Crystal	Space group	Case	Theory	Remark	Result
Al6P3As2Sb	C2	-	LAK	-	hole eff. mass (directional harmonic avg.) 0.326 m0
GaYO3	R-3c	-	LAK	doubtful	hole eff. mass (directional harmonic avg.) 1.660 m0
Be3ZnSTeSe2	Cm	-	PBEsol+D3(BJ)+U	-	hole eff. mass (directional harmonic avg.) 0.347 m0; ΔH_mix relative to Be3ZnSSe3 (R3m) and Be3ZnSTe3 (R3m) 20.75 meV/atom
LuY3O6	R3	-	DFT (PBE)	doubtful	hole eff. mass (directional harmonic avg.) 2.629 m0
CaFCl	P3m1	-	LDA (VWN)	-	hole eff. mass (directional harmonic avg.) 2.177 m0
boron nitride (BN)	P-6m2	free-standing 2D crystal, 4 layers	rev-vdW-DF2	-	hole eff. mass (directional harmonic avg.) 0.934 m0
Ti2N2ClBr	Pmm2	-	r²SCAN+rVV10	doubtful	hole eff. mass (directional harmonic avg.) 0.356 m0
MoWSeTe3	C2/m	free-standing 2D crystal, 2 layers	rev-vdW-DF2	doubtful	hole eff. mass (directional harmonic avg.) 2.078 m0